Computed values

Mn substituting for Ti in Ruddlesden–Popper Sr3Ti2O7 in I4/mmm (1 in 8) was studied in DFT (r2SCAN), where its cell spin magnetic moment equals 3 μB and its highest spin moment of any atom equals 2.593 μB.
A neutral Y-on-Rh antisite defect (site 2 of 2) in Y4Rh3Au in P4/mmm (32-atom cell) was studied in DFT (r2SCAN), where its density of states N(E) averaged over approximately EF ± 0.4 eV equals 0.587 states/eV per atom.
a Co3Ni2(10-11) slab in R-3m (4.2 Å film) was studied in DFT (PBEsol), where its density of states N(E) averaged over approximately EF ± 0.2 eV equals 1.242 states/eV per atom, its electron spin polarization in an energy window around EF equals -74.14 % and its highest spin moment of any atom equals 1.865 μB.
a Pd3In2As(010) slab in Cmc21 (10.2 Å film) was studied in DFT (PBEsol), where its density of states N(E) averaged over approximately EF ± 0.2 eV equals 0.539 states/eV per atom.
Within DFT (r2SCAN), rock salt LaS is found to have a density of states N(E) averaged over approximately EF ± 0.4 eV of 0.496 states/eV per atom.
Within DFT-LDA, Sn incorporated on the Ga sublattice in Ti2GaN MAX phase (1 in 8) is found to have a density of states N(E) averaged over approximately EF ± 0.4 eV of 0.454 states/eV per atom.
Within DFT (r2SCAN), Cd substituting for Zn in Mg2ZnO3 in P4/mmm (1 in 8) is found to have a ΔE_sub of 1.5 eV.
Ca4AgAu3Pb8 in I-42m was studied in DFT (PBEsol), where its E_form equals -0.4 eV atom⁻¹.
Within DFT-LDA, a neutral interstitial H atom in Ag4Al3 in R3 (28-atom cell, Ag-rich) (remark: doubtful: it includes the strain energy of another functional's geometry) is found to have an E_form of 0.4 eV.
F incorporated on the B sublattice in Ta3B2 in P4/mbm (1 in 12) was studied in hybrid DFT (HSE06), where its density of states N(E) averaged over approximately EF ± 0.4 eV equals 0.229 states/eV per atom.
Within r2SCAN+D3(BJ), S substituting for Sb in SbAsTe3 in C2/m (1 in 6) is found to have an a-axis length of 14.44 Å, a b-axis lattice constant of 4.154 Å, a cell parameter along the c axis of 10.36 Å, a mean dopant-site bond length (CN = 6) of 3.132 Å and an atomic volume change ΔΩ/Ω0 of -1.704 %.
Ta incorporated on the Zr sublattice (site 2 of 2) in Y4Zr3O12 in P-1 (1 in 6) was studied in r2SCAN+rVV10, where its cell spin magnetic moment equals 1 μB and its highest spin moment of any atom equals 0.377 μB.